First-principles data

1. Y₂ZnAl [#38]: vdW-DF-cx density of states within about 0.2 eV of the Fermi level 1.091 states/eV per atom, mean Fermi velocity 2.418 10⁵ m/s